DFT results

formula, space group, method, lattice parameter a [Å], b lattice parameter [Å], c lattice constant [Å], ρ_calc [g/cm3], nearest-neighbor distance averaged over all atoms [Å], Sb–neighbour distance averaged over the 4 closest atoms [Å]
SnIn5Sb3Te, P1, r²SCAN, 6.588, 8.063, 8.075, 5.505, 2.821, 2.843